harmonic transition-state theory on RPBE//rev-vdW-DF2 predicts that the Ru(CH2CHCH2)(CH2CHCH)* fragmentation step giving Ru(CH2CHCH2)* + CH2CHCH* on an Ru(0001) slab has a log10 of the forward rate constant in s⁻¹ (200 °C) of 11.7, a log10 of the forward rate constant in s⁻¹ (300 °C) of 12.1, a log10 of the forward rate constant in s⁻¹ (400 °C) of 12.4 and a log10 of the backward rate constant in s⁻¹ (300 °C, per site at unit coverages) of 8.9.